Computed values

C8MoSi4Ti3 in R3m, no. 160, at p = 3 GPa
functional: PET-OMat-S (machine-learned potential)
volume: 11.6 Å³/atom

C8H7BrO2Ru in P-1
functional: r2SCAN+D3(BJ)
lowest optical phonon at the zone centre (negative if imaginary): 35.14 cm⁻¹

AlBaInPo4 in I222, no. 23
functional: r2SCAN
median energy of the optical transitions: 3.962 eV

Br2Cl4CsRb in R-3m, no. 166
functional: PET-MAD-S 1.6 (machine-learned potential)
bulk modulus: 12 GPa